{"formula": "the reaction Si2H6* → SiH3SiH2* + H* on Si-terminated NiSi2(111) precovered with 1.7 PF3 per nm²", "case": "1.15 nm² cell", "xc": "optB88-vdW//rev-vdW-DF2", "remark": "the same calculation in rev-vdW-DF2 missed its lab check on clean surfaces' barriers", "forward activation barrier from the adsorbed reactant [eV]": 0.61, "apparent activation energy relative to the gas-phase reactant [eV]": 0.07, "change in transition-state energy from the clean surface, with both energies relative to the gas [eV]": -0.09}
{"formula": "Si on Ga's site with added H near the interface of Al2SiO5 on GaN(0001)", "case": "3.5 Å into the GaN from interface 1, the Ga face, (0001), of GaN against Al2SiO5", "xc": "r²SCAN", "remark": "one site in one model; not checked against measurements", "dissociation energy to interstitial H 5.1 Å inside the GaN, Fermi level at the bottom of the GaN conduction band [eV]": 0.53}
{"formula": "GeSe2 in the amorphous state", "case": "reaction Se-Se + H2 → Se-H + H-Se of one molecule with one Se-Se bond, at one 2.31 Å bond picked for a low transition state and for a low product, with the attacked Se bonded to 1 Se and 1 Ge, and the leaving Se to 1 Se and 1 Ge at an angle of 100° to the bond", "xc": "r2SCAN+rVV10", "remark": "this method missed its lab check on reaction energies; a learned potential made the glass", "reaction energy ΔE referenced to the isolated molecule and the bare glass, negative if favorable [eV]": -0.31}
{"formula": "otherwise H-saturated Ge(001)(2×1)", "case": "reaction Ga(C2H5)3(g) → Ga(C2H5)2* + C2H5* (dissociative adsorption) at the two atoms of one dimer (bare Ge and bare Ge), slab model with a 2.56 nm² lateral cell", "xc": "transition-state theory on r2SCAN+rVV10", "remark": "this method missed its lab check on barriers", "log10 of the rate coefficient in s⁻¹ for crossing the barrier out of the adsorbed state at 300 °C": 8.3, "log10 of the rate coefficient in s⁻¹ for crossing the barrier out of the adsorbed state at 400 °C": 8.9, "log10 of the rate coefficient in s⁻¹ for crossing the barrier out of the adsorbed state at 500 °C": 9.4}